Calculated properties

* zinc-blende GaAs (space group F-43m), Se on As's site next to Zn on Ga's site, charge 0: r2SCAN (remark: such values missed their lab check, which had only other elements; one k-point can split like atoms by about 0.3 eV) Ga 2p core-electron binding energy shift ΔCEBE referenced to defect-free bulk (initial-state model, mean of 3 atoms at a distance of 3.2 Å from the defect centre) 0.37 eV, Ga 2p core-electron binding energy shift ΔCEBE referenced to defect-free bulk (initial-state model, mean of 2 atoms at a distance of 4.2 Å from the defect centre) -0.08 eV, Ga 2p core-electron binding energy shift ΔCEBE referenced to defect-free bulk (initial-state model, mean of 3 atoms at a distance of 5.0 Å from the defect centre) -0.10 eV